First-principles data

Crystal, Space group, Case, Theory, Remark, Result
Sc₁₀In₃Sb₃, P-62m, "neutral V_In center, 32-atom simulation cell", r²SCAN, -, average outward relaxation of the first-neighbor shell around the defect -0.004 Å; greatest distance moved by any host atom 0.110 Å
FeRh₂S₄, I4₁/amd, "neutral Cᵢ center, 28-atom simulation cell", r²SCAN, -, greatest distance moved by any host atom 0.398 Å
Cs₂Cd₂Br₅Cl, I4/mmm, -, r²SCAN, -, conduction-band effective mass 0.20 m0
Al₇P₂As₃Sb₂, R3m, "neutral Alᵢ center, pure-element reservoirs, 56-atom supercell", r2SCAN+D3(BJ), doubtful: it includes the strain energy of another functional's geometry, formation enthalpy 3.27 eV